First-principles data

r²SCAN+rVV10 gives K6LiCoTa4O12F6 (space group No. 164) an elastic shear modulus of 70 GPa and a Young's modulus of 176 GPa.